DFT results

Ir2GdSi2 (I4/mmm, tetragonal), biaxial ε_∥ = +1%, (001) plane
functional: HSE
theoretical E_g: 0.00 eV

In3ZrHf2Mg6 (C2/m, monoclinic), external pressure of 6 GPa
functional: LDA
density of states within about 0.4 eV of the Fermi energy: 0.434 states/eV per atom